r2SCAN+rVV10 gives the (001) surface of MnTiF6 (Fm-3m) (11.9 Å film) an E_vac − E_CBM of 5.00 eV.
PBEsol gives the point defect Se_I in a sheet of CaTlTeI (substituted fraction x = 1/9) (remark: doubtful) an E_vac − E_CBM of 5.72 eV.
HISS predicts that FrVTe2(001) surface (#15) (8.5 Å thin film) (remark: doubtful: this k-mesh is coarse for a metal) has an E_vac − E_CBM of 3.62 eV.
r2SCAN predicts that the (11-20) surface of InGa4PAs4 (R3m) (6.0 Å film) has an E_vac − E_CBM of 4.70 eV.